Simulation summary

With DFT-HSE06, we obtain for the complex formed by Si on the C site and Si on the C site in 4H-silicon carbide (space group P6_3mc) (ground-state configuration in each charge state) (remark: not checked against measurements) a change in formation energy at a hydrostatic volume change of -1.5% (charge +2, Fermi level at the valence band top) of 580 meV, a change in formation energy at a hydrostatic volume change of +1.5% (charge +2, Fermi level at the valence band top) of -569 meV, a change in formation energy at -2% biaxial strain in the (001) plane (charge +2, Fermi level at the valence band top) of 1206 meV, a change in formation energy at +2% biaxial strain in the (001) plane (charge +2, Fermi level at the valence band top) of -878 meV, a change in formation energy at -1% strain under uniaxial stress along [100] in the most favourable orientation (charge +2, Fermi level at the valence band top) of 118 meV and a change in formation energy at +1% strain under uniaxial stress along [100] in the most favourable orientation (charge +2, Fermi level at the valence band top) of -247 meV.

Calculations on the complex formed by a Sn-for-Hf substitution and a Sn-for-Hf substitution in monoclinic hafnium oxide (ground-state configuration in each charge state) with DFT-HSE06 (remark: not checked against measurements) yield a change in formation energy at a hydrostatic volume change of -1.5% (charge 0) of 8 meV, a change in formation energy at a hydrostatic volume change of +1.5% (charge 0) of -16 meV, a change in formation energy at -2% biaxial strain in the (001) plane (charge 0) of -173 meV, a change in formation energy at +2% biaxial strain in the (001) plane (charge 0) of 100 meV, a change in formation energy at -1% strain under uniaxial stress along [100] (charge 0) of -2 meV and a change in formation energy at +1% strain under uniaxial stress along [100] (charge 0) of 2 meV.